First-principles data

## amorphous titanium tantalum lanthanum oxide (Ta/(Ti+Ta+La) = 0.24, La/(Ti+Ta+La) = 0.13)
r2SCAN+rVV10 results
remark: a learned potential made the glass
Cahill-Pohl minimum thermal conductivity at 300 K: 1.0 W/(m K)
Cahill-Pohl minimum thermal conductivity at high temperature: 1.1 W/(m K)
longitudinal speed of sound: 5.41 km/s
transverse speed of sound: 2.74 km/s

## amorphous Hf59Nb29Y12 oxide
r2SCAN+rVV10 results
remark: a learned potential made the glass; this method failed its lab check; its conductivities tend to be low
Allen-Feldman thermal conductivity at 300 K: 0.823 W/(m K)
thermal diffusivity at 300 K: 0.339 mm²/s